an O vacancy with added H near the interface of amorphous SiO2 on amorphous InGaZnO4, 6.4 Å into the amorphous InGaZnO4 from interface 1; r²SCAN (remark: one site in one model; the defect moves or rebonds away from this site; a lower structure may be missing; the passivant doesn't stay bonded at the defect; includes a wider rearrangement of the stack; an unsure charge correction; its depth differs with its charge; not checked against measurements); binding energy of H relative to interstitial H at 6.0 Å into the amorphous InGaZnO4, positive for bound, E_F at the a-InGaZnO4 VBM -0.29 eV; E_b(H) referenced to H interstitial 6.0 Å inside a-InGaZnO4, bound > 0, E_F = midgap of a-InGaZnO4 -0.29 eV; hydrogen binding energy with respect to interstitial H 6.0 Å into amorphous InGaZnO4 (positive = bound), Fermi level at the conduction-band minimum of amorphous InGaZnO4 -0.29 eV
amorphous In-Ga oxide (In:Ga = 1:5), Ga atom (bonded to 4 O; 2.55 Å from the defect) at interstitial H (charge +1; as a hydroxyl; nearest metals Ga at 2.4 Å, Ga at 2.5 Å, Ga at 2.6 Å, In at 2.8 Å and Ga at 2.8 Å); LAK on r²SCAN geometries (remark: such values missed their lab check; a learned potential made the glass); ⁷¹Ga quadrupolar coupling constant C_Q 16.8 MHz
SiO2 on Si0.5Ge0.5(001) pseudomorphic to Si, Si dangling bond (backed by two Si and one Ge, a model of the Pb1 centre) with added F near the interface, Si0.5Ge0.5 side of interface 1, d = 1.0 Å; HSE (remark: one site in one model; the site was built around H, so may be tight; a lower structure may be missing; not checked against measurements); F binding energy (positive if bound) relative to interstitial F 8.4 Å into Si0.5Ge0.5, Fermi level at the Si0.5Ge0.5 VBM 2.49 eV; binding energy (positive if bound) relative to interstitial F 8.4 Å into the Si0.5Ge0.5, Fermi level at mid-gap of Si0.5Ge0.5 2.84 eV; E_b (positive = bound) vs. F_i at 8.4 Å depth in Si0.5Ge0.5, E_F = E_CBM of Si0.5Ge0.5 2.24 eV
SiClI2* → SiI2* + Cl* on Si/Ti-terminated Ti5Si3(0001); harmonic transition-state theory on rev-vdW-DF2 (remark: this method missed its lab check on barriers; the program warned about an electronic state; an earlier saddle may be higher; further bonds break past the saddle); decadic logarithm of the forward rate coefficient in s⁻¹ at 200 °C 10.9; decadic logarithm of the forward rate coefficient in s⁻¹ at 300 °C 11.3; decadic logarithm of the forward rate coefficient in s⁻¹ at 400 °C 11.5; log10 of the reverse rate coefficient in s⁻¹ per surface site at 300 °C, for unit coverages of the reacting species -1.6
HfAl2O5 in non-crystalline form, reaction Hf-O + HCl → Hf-Cl + H-O of one molecule with one Hf-O bond, at one 3.89 Å bond picked for a low transition state and for a low product, with the attacked Hf bonded to 6 O, and the leaving O to 1 Al and 2 Hf at angles of 64°, 67° and 134° to the bond; r²SCAN+rVV10 (remark: this method missed its lab check on reaction energies; a learned potential made the glass; other bonds change too; the search is unsure in glasses with a metal; the molecule falls apart with no barrier; the attacked bond doesn't fully break; counted from a lower form of the glass); energy change on reaction, starting from the free gas and the gas-free glass (negative when favoured) -0.77 eV
amorphous InGaZnO4 quenched at 270 K/ps, O atom (bonded to 2 In and 2 Ga; 3.61 Å from the defect) at an O vacancy with one H 4.0 Å away (charge +1; as H on metal; the missing O was bonded to 1 In and 2 Zn; the metals nearest to the vacant site are Zn at 1.8 Å, In at 2.2 Å, Zn at 2.3 Å, In at 2.8 Å and Ga at 3.1 Å); HSE06 on r²SCAN geometries (remark: such values missed their lab check; a learned potential made the glass; includes a lasting rearrangement of the glass); ¹⁷O NMR quadrupolar coupling parameter C_Q 1.81 MHz
gaseous IrOI2, name: diiodooxoiridium; G0W0@ωB97X-D3(BJ)//ωB97X-D3(BJ) (remark: not checked against measurements); E_B of occupied level 19 (numbered from the HOMO, degenerate levels grouped) 15.7 eV; E_B of occupied level 20 (numbered from the HOMO, degenerate levels grouped) 21.7 eV; E_B of occupied level 21 (numbered from the HOMO, degenerate levels grouped) 29.4 eV; E_B of occupied level 22 (numbered from the HOMO, degenerate levels grouped) 30.3 eV
In-Ga-Zn oxide (amorphous, 3:2:1 metal atomic ratio), O atom (bonded to 1 In, 1 Ga and 1 Zn; 2.63 Å from the defect) at an O vacancy holding one H (charge +1; as H on metal; the missing O was bonded to 1 In and 2 Ga; nearest metals Ga at 1.7 Å, Ga at 2.1 Å, In at 2.5 Å, Ga at 3.0 Å and Zn at 3.6 Å); HSE06 on r²SCAN geometries (remark: such values missed their lab check; a learned potential made the glass); ¹⁷O NMR quadrupolar coupling parameter C_Q 6.06 MHz
AlN(10-10), with one F on each top Al and one H on each top N, Cl atom (bonded to Al of the surface; accepting an H bond from N) of reacted SiH2Cl2 (split into ClFH2Si (with F from the slab, with no bond to the surface) and Cl (on Al)), surface concentration Γ = 1.08 nm⁻²; PBEsol ΔSCF on r²SCAN+rVV10 geometries (remark: not checked against measurements; other products may be lower); Cl 2p3/2 XPS chemical shift referenced to the Cl atom bonded to Si in the free SiH2Cl2 molecule -1.26 eV
Zr at the Σ13 (510) symmetric tilt grain boundary about [001] in bcc Mo, energetically preferred site, 0.76 nm² of boundary area per solute atom; r²SCAN; closest Zr-Mo separation at the solute atom 3.00 Å; net Bader charge of the Zr solute 1.37 e; Voronoi polyhedral volume of the Zr solute atom 20.2 Å³
AlH(CH3)2 adsorbed on Al-terminated Al3Ta(110) precovered with 17.2 F per nm², in-plane cell area 1.4 nm²; RPBE//rev-vdW-DF2 (remark: the same calculation in rev-vdW-DF2 missed its lab check on clean surfaces; the surface itself rearranges; an adsorbed state may be short-lived; it may split as it lands; the layer has a lower arrangement that the search missed; may include a further rebuilding of the surface; the layer is metastable); E_ads (negative if bound) 0.19 eV
amorphous Ga-Zn oxide (Ga:Zn = 5:1), O atom (bonded to 2 Ga and 1 Zn; 3.14 Å from the defect) at an O vacancy (charge +2; the missing O was bonded to 3 Ga; nearest metals Ga at 1.5 Å, Ga at 2.0 Å, Ga at 2.8 Å, Ga at 3.0 Å and Ga at 3.4 Å); HSE06 on r²SCAN geometries (remark: such values missed their lab check; a learned potential made the glass); ¹⁷O NMR quadrupolar coupling parameter C_Q 4.32 MHz